Crystal & Case & Theory & Remark & Thermodynamic charge-state transition energy (0/-1) measured from the valence band top of 4H-SiC [eV] \\
\hline
threefold-coordinated C atom with one dangling bond and three Si neighbours, near the interface between SiO₂ and the polar (0001) and (000-1) faces of 4H-SiC (model no. 3) & d = 0.9 Å into 4H-SiC, interface 2: SiO₂/C-face 4H-SiC(000-1) & DFT-HSE06 & one site in one model; this method failed its lab check & 1.79 \\